At the PET-OMat-S (machine-learned potential) level, a platinum substitutional on palladium (Pt_Pd) (site 3 of 7) in orthorhombic Fe3Pd13 in Amm2 (1/26 substitution) shows a substitution energy of -0.1 eV.